DFT results

Crystal  Space group  System  Method  Remark  Result
InGaZnO$_4$ in the amorphous phase  -  O atom (bonded to 1 In and 3 Zn at 1.87 to 2.20 Å), defect-free, quenched sample 2  r2SCAN meta-GGA  such values missed their lab check; a learned potential made the glass  ¹⁷O QCC (C_Q) -2.59 MHz; asymmetry η$_Q$ of the quadrupole coupling tensor 0.84
clean (010)-oriented NiSi surface (Pnma convention, b shorter than a and c)  -  C atom (in C2H6ClSi; bonded to 3 H and Si; one of 2 alike) of reacted SiMe2Cl2 (split into C2H6ClSi (on Ni and Si) and Cl (on Si)), coverage 0.89 per nm²  PBEsol ΔSCF on r2SCAN+rVV10 geometries  its lab check passed, but had no case like this; the thin slab distorts; the surface is metastable, as it has a lower form; other products may be lower  E$_B$(C 1s) (E$_F$ = 0, calibrated to one experimental line) 284.13 eV
Hf$_{0.5}$Zr$_{0.5}$O$_2$ in the tetragonal P42/nmc structure with Gd replacing 12.5% of the cations, charge-balanced by vacancies on 3.12% of the O sites  -  clamped to the polar phase's (001) plane at +2% biaxial strain, in its own lowest orientation, one quasi-random Hf14Zr14Gd4O62 cell  r2SCAN meta-GGA  not checked against measurements; the tetragonal cell is distorted, and is tetragonal only on average  mean optical dielectric constant 4.71
amorphous GaZnO_x (Ga/Zn = 1/1)  -  O atom (bonded to 1 Ga and 2 Zn; 3.39 Å from the defect) at an O vacancy (charge +2; the missing O was bonded to 2 Ga and 1 Zn; nearest metals Zn at 2.7 Å, Ga at 2.7 Å, Ga at 3.1 Å, Zn at 3.7 Å and Ga at 3.8 Å)  LAK on r2SCAN geometries  such values missed their lab check; a learned potential made the glass  ¹⁷O QCC (C_Q) 3.93 MHz
aqueous cleavage of the Si-O bond of Si(OH)3-OH by OH⁻  -  3 further explicit waters, etchant at 1 mol/L, associative path  PBE0-D3(BJ)/SMD//B3LYP-D4  this method missed its lab check  activation free energy at 25 °C (largest rise from the reactants or any earlier minimum) 54.1 kJ mol⁻¹; log10 of the reaction rate per bond in 1/s from the Eyring equation at 25 °C with 1 M etchant 3.3
SiOCH, modeled as methylated amorphous SiO$_2$ with 2.8 Si-CH$_3$ and 1.4 OH per nm²  -  tricarbonyl(trimethylenemethane)ruthenium adsorbed on a full inhibitor layer of benzoic acid (bound by PhCOOH + OH* → C7H5O2* + H2O; 0.7 per nm²), 1.45 nm² cell, gas at 10 Pa  transition-state theory on ωB97M-V//r2SCAN+rVV10  not checked against measurements; one patch of a glass that a learned potential made; the slab may have a lower form; with estimated vibrations  log10 of the equilibrium fractional coverage by the intact molecule at 250 °C, ignoring reactions -8.2
SiH$_3$(NiPr$_2$) on mono-H-terminated Si(100)-(2×1), both dimer atoms carrying one H each  -  coverage 0.85 per nm², intact  rev-vdW-DF2//r2SCAN+rVV10  not checked against measurements  adsorbate binding energy E$_b$ (more negative = stronger binding) -0.45 eV
polar orthorhombic (Pca21) ZrO2 with In on 6.25% of the cation sites and Nb on 6.25% of the cation sites  -  stress-free, one quasi-random Zr28In2Nb2O64 cell, lowest unconstrained path found for polarization reversal in 32 formula units  r2SCAN+rVV10  -  volume per cation at the transition state 33.98 Å3; calculated energy gap (at the transition state) 3.71 eV
bilayer of MoSSe (S-Mo-Se from the bottom) on MoSSe (Se-Mo-S from the bottom) in AbA BaB stacking  -  sites lettered from the bottom, anions in capitals  r2SCAN+rVV10  not checked against measurements  Γ-point valence band edge referenced to the upper vacuum level -4.919 eV; projected weight of the highest-energy valence band state on layer 1 from the bottom 50 %; projected weight of the highest-energy valence band state on layer 2 from the bottom 50 %; conduction band edge at K with respect to the vacuum level above the slab -3.830 eV; CBM weight on layer 1 from the bottom 50 %; CBM weight on layer 2 from the bottom 50 %
elementary step SiC* -> C* + Si* on the Rh(211) surface  -  -  rev-vdW-DF2  not checked against measurements  reaction energy with each species adsorbed separately -1.00 eV
SrPdGe$_3$  I4mm  r2SCAN structure  PBEsol + Boltzmann transport with a constant relaxation time  the same calculation in r2SCAN missed its lab check on Hall coefficients for a constant mean free path; a component's sign depends on the scattering that is assumed  ordinary R$_H$ (B ∥ a, B → 0, 295 K) 1.67 ×10⁻¹⁰ m³/C; initial slope dρ_H/dB of the ordinary Hall resistivity at 295 K for B ∥ c (negative if electron-like) 3.60 ×10⁻¹⁰ m³/C; directionally averaged low-field Hall coefficient R$_0$ at T = 295 K 2.31 ×10⁻¹⁰ m³/C
wurtzite ZnO with 33.3% Mg on the cation sublattice  -  (0001) film at +3% biaxial strain, one quasi-random Zn32Mg16O48 cell, uniform polarization reversal through the layered hexagonal structure  r2SCAN+rVV10  this method missed its lab check; real films switch at far lower fields  forward intrinsic coercive field (maximum-slope estimate from the switching path) 8.7 MV/cm; ideal coercive field from the steepest point of the switching energy profile, backward 8.6 MV/cm
gas-phase reaction CH3CH2I → C2H4 + HI  -  -  optB88-vdW//PBE0-D3(BJ)  not checked against measurements  ΔH$_{rxn}$ at 298 K 88.5 kJ mol⁻¹
gas-phase dissociative ionization e⁻ + Mg(NEtMe)(OH) → Mg(OH)⁺ + NEtMe + 2 e⁻  -  -  CCSD(T)//ωB97X-D3(BJ)  not checked against measurements  thermodynamic threshold energy at 0 K 10.40 eV
WH$_2$ on W(110)  -  -  rev-vdW-DF2  this method missed its lab check  formation energy using bulk tungsten and the gas-phase H$_2$ molecule as references -0.16 eV
clean Co(0001)  -  Si atom (in SiH3; bonded to 3 H, and to 3 Co of the surface) of reacted SiH4 (split into SiH3 (on Co) and H (on Co)), coverage 1.19 per nm²  r2SCAN ΔSCF on r2SCAN+rVV10 geometries  not checked against measurements; other products may be lower  XPS chemical shift of Si 2p3/2 vs. Si bonded to 4 H in SiH$_4$(g) (adsorbate-free surface work function added) -2.43 eV; initial-state Si 2p3/2 binding energy shift (vs. Si bound to 4 H in gaseous SiH$_4$, work function of the adsorbate-free surface added) 1.37 eV; core-hole screening part of ΔE$_B$(Si 2p3/2) relative to Si coordinated by 4 H in SiH$_4$(g), with the adsorbate-free work function Φ added -3.80 eV